{"compound": "Sc4Al3N7", "space_group": "C2/m", "system": "neutral Al vacancy (site 1 of 2), 42-atom cell", "method": "DFT-r2SCAN", "remark": "doubtful: the moment doesn't fit the electron count, so bands are partly filled on this k-mesh", "total spin moment per cell [μB]": 1.279, "largest single-site spin moment (m_max) [μB]": 0.193}
{"compound": "MgSc2SnO6 (magnesium scandium tin oxide)", "space_group": "R3", "system": "copper-on-magnesium substitution (Cu_Mg), site fraction 1/4", "method": "DFT (LDA)", "total spin moment per cell [μB]": 0.999, "largest single-site spin moment (m_max) [μB]": 0.600}
{"compound": "B-Nb2O5", "system": "platinum-on-niobium substitution (Pt_Nb), site fraction 1/8", "method": "DFT-r2SCAN", "total spin moment per cell [μB]": 1, "largest single-site spin moment (m_max) [μB]": 0.567}
{"compound": "ScNi2AsO6", "space_group": "R3", "system": "neutral Ni vacancy (site 1 of 2), 40-atom cell", "method": "GAM", "total spin moment per cell [μB]": 3.999, "largest single-site spin moment (m_max) [μB]": 1.474}
{"compound": "Cs3Na3As2 (cesium sodium arsenide)", "space_group": "R-3m", "system": "silicon-on-arsenic substitution (Si_As), site fraction 1/8", "method": "PBEsol+SOC", "remark": "doubtful: the moment doesn't fit the electron count, so bands are partly filled on this k-mesh", "total spin moment per cell [μB]": 1.237, "largest single-site spin moment (m_max) [μB]": 0.211, "magnitude of the largest atomic orbital magnetic moment [μB]": 0.015}
{"compound": "Cs2RbInI4", "space_group": "P2/m", "system": "S substituting for I (next to 3 Cs, 1 In and 2 Rb), 1 in 16", "method": "DFT-r2SCAN", "total spin moment per cell [μB]": 1, "largest single-site spin moment (m_max) [μB]": 0.203}
{"compound": "Ca2FeN2 (calcium iron nitride)", "space_group": "C2/m", "system": "sulfur-on-nitrogen substitution (S_N) (next to 2 Fe), site fraction 1/12", "method": "DFT-HSE06", "remark": "not the ground state; doubtful: the cells may be in different spin or electronic states, so their differences needn't come from the stated change", "total spin moment per cell [μB]": 17, "largest single-site spin moment (m_max) [μB]": 3.042}
{"compound": "wolframite-type NiMoO4", "space_group": "P2/c", "system": "Fe substituting for Ni, 1 in 4", "method": "PBEsol+U", "remark": "not the ground state", "total spin moment per cell [μB]": 10, "largest single-site spin moment (m_max) [μB]": 3.706}
{"compound": "zincblende BeSe", "system": "silicon-on-selenium substitution (Si_Se), site fraction 1/27", "method": "DFT-r2SCAN", "total spin moment per cell [μB]": 2, "largest single-site spin moment (m_max) [μB]": 0.489}
{"compound": "Ti5Co4Pd", "space_group": "P4/mmm", "system": "Ru substituting for Co (13-fold site), 1 in 16", "method": "BEEF-vdW", "remark": "doubtful", "total spin moment per cell [μB]": 11.65}
{"compound": "MgTeMoO6", "system": "vanadium-on-molybdenum substitution in a sheet, site fraction 1/4", "method": "BEEF-vdW", "total spin moment per cell [μB]": 1, "largest single-site spin moment (m_max) [μB]": 0.235}
{"compound": "La4Cu4O4SSe3", "space_group": "P4mm", "system": "gadolinium-on-lanthanum substitution (Gd_La) (site 3 of 3), site fraction 1/8", "method": "DFT-r2SCAN", "total spin moment per cell [μB]": 7, "largest single-site spin moment (m_max) [μB]": 6.912}